DFT results

## a-HfO2 with OH coverage of 6.7 nm⁻², surface Hf atom (bonded to 6 O, and to N of the adsorbate; 3.3 Å below the adsorbate-free surface's top heavy atom) beside intact adsorbed NF3, at a coverage of 0.84/nm²
HSE06 ΔSCF on r²SCAN+rVV10 geometries results
remark: its lab check passed, but had no case like this; one small patch, and a learned potential made the glass; less sure for a transition metal in a compound
core-level Hf 4f7/2 binding-energy shift (relative to the substrate's own line): 0.30 eV